* HfTiC2 in R-3m: GGA-PBEsol ρ0 × λ (∥ c) 22.20 10⁻¹⁶ Ω m²
* Ge2Si in C2/m: GFN1-xTB (tight binding) cell volume per atom 24 Å^3/atom
* Al3Ni2Y in P6/mmm, (11-20)-plane biaxial strain: -4.5%: PET-OMat-S (machine-learned potential) strain energy per atom 48.18 meV/atom, avg. in-plane stress (+ = tension) -11.33 GPa
* InGaAsSb in Pmm2: WC formation energy per atom -0.1 eV per atom